Calculated properties

gaseous HfCp2Cl, name: chlorobis(cyclopentadienyl)hafnium by ωB97M-V//ωB97X-D3(BJ) => Hf 5d share of the orbital emptied by vertical ionization 69 %, Hf 6s share of the orbital emptied by vertical ionization 13 %, C 2p share of the orbital emptied by vertical ionization 12 %, share of the orbital emptied by vertical ionization that lies outside the free atoms' occupied shells 5 %, root-mean-square radius of the orbital emptied by vertical ionization 1.8 Å
gaseous HfEtCl2, name: dichloro(ethyl)hafnium by ωB97M-V//ωB97X-D3(BJ) => Hf 5d share of the orbital emptied by vertical ionization 64 %, Hf 6s share of the orbital emptied by vertical ionization 29 %, share of the orbital emptied by vertical ionization that lies outside the free atoms' occupied shells 7 %, root-mean-square radius of the orbital emptied by vertical ionization 1.6 Å
gaseous Hf(SH)3, name: tris(sulfanyl)hafnium by ωB97M-V//ωB97X-D3(BJ) => Hf 5d share of the orbital emptied by vertical ionization 66 %, Hf 6s share of the orbital emptied by vertical ionization 25 %, share of the orbital emptied by vertical ionization that lies outside the free atoms' occupied shells 7 %, root-mean-square radius of the orbital emptied by vertical ionization 1.6 Å
gaseous HfCl3(NH3), name: amminetrichlorohafnium by ωB97M-V//ωB97X-D3(BJ) => Hf 5d share of the orbital emptied by vertical ionization 63 %, Hf 6s share of the orbital emptied by vertical ionization 22 %, Cl 3p share of the orbital emptied by vertical ionization 4 %, share of the orbital emptied by vertical ionization that lies outside the free atoms' occupied shells 8 %, root-mean-square radius of the orbital emptied by vertical ionization 1.7 Å
gaseous HfH3, name: hafnium trihydride by ωB97M-V//ωB97X-D3(BJ) => Hf 5d share of the orbital emptied by vertical ionization 70 %, Hf 6s share of the orbital emptied by vertical ionization 22 %, share of the orbital emptied by vertical ionization that lies outside the free atoms' occupied shells 8 %, root-mean-square radius of the orbital emptied by vertical ionization 1.5 Å
gaseous HfF2Cl, name: chlorodifluorohafnium by ωB97M-V//ωB97X-D3(BJ) => Hf 5d share of the orbital emptied by vertical ionization 54 %, Hf 6s share of the orbital emptied by vertical ionization 39 %, share of the orbital emptied by vertical ionization that lies outside the free atoms' occupied shells 7 %, root-mean-square radius of the orbital emptied by vertical ionization 1.6 Å
gaseous Hf(NMe2)2(OiPr), name: bis(dimethylamido)(isopropoxo)hafnium by ωB97M-V//ωB97X-D3(BJ) => Hf 5d share of the orbital emptied by vertical ionization 58 %, Hf 6s share of the orbital emptied by vertical ionization 36 %, root-mean-square radius of the orbital emptied by vertical ionization 1.8 Å
gaseous HfCp2, name: bis(cyclopentadienyl)hafnium by ωB97M-V//ωB97X-D3(BJ) (remark: a ground state's spin is unsure) => Hf 5d share of the orbital emptied by vertical ionization 53 %, Hf 6s share of the orbital emptied by vertical ionization 37 %, C 2p share of the orbital emptied by vertical ionization 5 %, root-mean-square radius of the orbital emptied by vertical ionization 1.8 Å
gaseous HfEt, name: ethylhafnium by ωB97M-V//ωB97X-D3(BJ) (remark: spin-contaminated) => Hf 5d share of the orbital emptied by vertical ionization 85 %, Hf 6s share of the orbital emptied by vertical ionization 6 %, share of the orbital emptied by vertical ionization that lies outside the free atoms' occupied shells 9 %, root-mean-square radius of the orbital emptied by vertical ionization 1.5 Å
gaseous HfCp(OH)2, name: (cyclopentadienyl)dihydroxohafnium by ωB97M-V//ωB97X-D3(BJ) => Hf 5d share of the orbital emptied by vertical ionization 62 %, Hf 6s share of the orbital emptied by vertical ionization 28 %, C 2p share of the orbital emptied by vertical ionization 5 %, share of the orbital emptied by vertical ionization that lies outside the free atoms' occupied shells 5 %, root-mean-square radius of the orbital emptied by vertical ionization 1.7 Å
gaseous HfF3(NH3), name: amminetrifluorohafnium by ωB97M-V//ωB97X-D3(BJ) => Hf 5d share of the orbital emptied by vertical ionization 51 %, Hf 6s share of the orbital emptied by vertical ionization 36 %, share of the orbital emptied by vertical ionization that lies outside the free atoms' occupied shells 8 %, root-mean-square radius of the orbital emptied by vertical ionization 1.7 Å
gaseous Hf(MeCp)(NMe2)2, name: bis(dimethylamido)(methylcyclopentadienyl)hafnium by ωB97M-V//ωB97X-D3(BJ) => Hf 5d share of the orbital emptied by vertical ionization 65 %, Hf 6s share of the orbital emptied by vertical ionization 23 %, C 2p share of the orbital emptied by vertical ionization 6 %, root-mean-square radius of the orbital emptied by vertical ionization 1.8 Å